Computed values

Crystal & Space group & Functional & Remark & Bulk modulus [GPa] \\
\hline
MnIr$_{4}$ & #87 & SevenNet-l3i5 (machine-learned potential) & not the ground state & 308 \\
B2 PtAl & Pm-3m & r2SCAN & - & 207 \\
NbCoNi$_{3}$Ag & #160 & PET-OMat-S (machine-learned potential) & - & 177 \\
FeNi$_{4}$ & #87 & MACE-MPA-0 (machine-learned potential) & - & 202 \\